DFT results

formula	space group	case	functional	remark	result
NaLiBe2As2	P-3m1	(11-20) surface, 7.6 Å film	sX-LDA	doubtful: it includes the strain energy of another functional's geometry	surface energy 0.75 J/m²
TiNb10	C2/m	(001) surface, 18.5 Å film	HSE06	-	density of states within about 0.2 eV of the Fermi level 1.113 states/eV per atom
monoclinic La-Ni compound La$_2$Ni	C2/m, no. 12	(110) surface plane, thickness t = 3.5 Å	BLYP	-	work function 1.34 eV
monoclinic Ba$_2$TiOF$_6$	Cc, no. 9	-	r2SCAN	-	computed widest gap near the Fermi level 4.432 eV; computed gap between filled and empty levels 4.432 eV
monoclinic Ir-Cu compound Ir$_3$Cu	C2/m, no. 12	point defect V$_\text{Cu}^{0}$, supercell of 36 atoms, under iridium-rich conditions	PBEsol	-	formation energy 1.79 eV
TiCoAl2	R-3m	(11-20) surface, 4.1 Å film	HSE06	-	computed band gap 0.00 eV
Al2GeSe	Pmmm	-	SevenNet-0 (machine-learned potential)	doubtful	volume 18.5 Å³ per atom
trigonal SrZn$_2$Sb$_2$O$_8$	P-3, no. 147	-	optB88-vdW	doubtful: it includes the strain energy of another functional's geometry	formation energy -1.61 eV per atom
trigonal ordered InP$_{0.5}$Sb$_{0.5}$	P3m1, no. 156	point defect Si$_\text{P}$, 1 out of 9	r2SCAN	-	density of states within about 0.4 eV of the Fermi level 0.135 states/eV per atom
tetragonal CaPd$_2$GeSi	I4mm, no. 107	(100) surface plane, thickness t = 8.4 Å	r2SCAN	-	mean distance to the nearest neighbour 2.524 Å; distance between the film's outermost nuclei 6.775 Å; shortest distance between two atoms 2.359 Å
orthorhombic La-Al compound LaAl	Cmcm, no. 63	point defect Sn$_\text{Al}$ (10-fold site), 1 out of 16	PET-OMat-S (machine-learned potential)	-	substitution energy -0.52 eV
Rb2CaCl2I2	I4/mmm	(100) surface, 8.0 Å film	HSE06	-	electron affinity 1.54 eV
hexagonal zirconium germanide Zr$_5$Ge$_3$	P6$_3$/mcm, no. 193	point defect Ti$_\text{Zr}$ (15-fold site), 1 out of 20	r2SCAN	-	substitution energy 0.65 eV
Zr3PtN	Cmcm	(110) surface, 12.8 Å film	HISS	-	computed band gap 0.00 eV
orthorhombic lutetium gallium oxide Lu$_5$Ga$_3$O	Fmmm, no. 69	point defect V$_\text{Ga}^{0}$ (9-fold site), supercell size: 36 atoms, reference: pure elements	PBEsol	-	formation energy 2.49 eV
cubic cobalt silicide Co$_3$Si	Fm-3m, no. 225	point defect Ge$_\text{Si}$, 1 out of 8	PBEsol+DMFT	-	largest lasting moment of a d shell in the paramagnet 1.583 μB; largest instantaneous moment of a d shell 1.835 μB